DFT results

Crystal; Symmetry; Case; Method; Remark; Result
Zr5Ga2Sb (zirconium gallium antimonide); Fmmm, #69; neutral Ga vacancy, 32-atom supercell; GGA-PBEsol; -; electronic density of states near the Fermi level (within about 0.4 eV) 1.075 states/eV per atom
GaAlP2 (gallium aluminum phosphide); P2_1/m, #11; (001) surface plane, 19.3 Å thick film; HISS; -; conduction band minimum below the vacuum level 3.67 eV
CaNiAgGe; P4/nmm; Ga substituting for Ge, 1 in 8; GAM; -; electronic density of states near the Fermi level (within about 0.4 eV) 0.607 states/eV per atom
GdCuGe (gadolinium copper germanide); P6_3/mmc, #194; (11-20) surface plane, 8.4 Å thick film; r²SCAN; -; work function φ 3.81 eV
purple plague (AuAl2); Fm-3m; (311) surface, 12.7 Å film; vdW-DF2; doubtful: it includes the strain energy of another functional's geometry; specific surface energy 0.99 J/m²
intermetallic Mg3ZnAl; C2/m, #12; (110) surface plane, 4.2 Å thick film; r2SCAN+D3(BJ); -; specific surface energy 0.89 J/m²
K2LiGaAs2 (potassium lithium gallium arsenide); Cmce, #64; -; HISS; -; theoretical energy gap 1.80 eV
CaCu2Al3; P6/mmm; -; r²SCAN; -; "unit cell dimension a 5.369 Å; cell parameter along the c axis 4.065 Å; density 4.060 g cm⁻³; mean NN distance 2.647 Å; Ca–neighbour distance averaged over the 18 closest atoms 3.278 Å"
PtInF6 (platinum indium fluoride); C2/m, #12; 2D sheet, number of layers: 2; GGA-PBEsol; doubtful: the average over energy may be far from the value at the Fermi level itself, and can even change the other way; electronic density of states near the Fermi level (within about 0.2 eV) 0.632 states/eV per atom
SrPd4Si2 (strontium palladium silicide); P4_2/mnm, #136; neutral B interstitial, 28 atoms per supercell, pure elements as reference; MACE-MPA-0 (machine-learned potential); -; formation energy E_f 0.91 eV
intermetallic MoAl5; P6_322, #182; substitutional Cu impurity at the Mo site, on 1 of 8 sublattice sites; PET-MAD-S 1.6 (machine-learned potential); -; ΔE_sub 2.22 eV
intermetallic LaAg2Zn2; I4/mmm, #139; -; GGA-PBEsol; without LO-TO splitting; highest-frequency Γ mode without LO–TO splitting 203 cm⁻¹
KBiO2; C2/c; (100) surface, 9.6 Å film; TPSS; -; ionisation energy 5.18 eV
intermetallic FeCu2Al4; R-3m, #166; (10-11) surface plane, 10.5 Å thick film; PBEsol+DMFT; -; "largest persistent d-electron local moment in the paramagnet 0.422 Bohr magnetons; largest equal-time local magnetic moment of any d shell 1.721 Bohr magnetons; mass enhancement m*/m 1.332"
RhFeNi2O6 (rhodium iron nickel oxide); R3, #146; neutral antisite Fe on the Rh sublattice, 40 atoms per supercell, pure elements as reference; GGA-PBEsol; doubtful; formation energy E_f -1.25 eV
GdCuS2 (gadolinium copper sulfide); P2_1/c, #14; (100) surface plane, 12.5 Å thick film; GGA-PBEsol; -; total magnetic moment per atom 1.75 μ_B/atom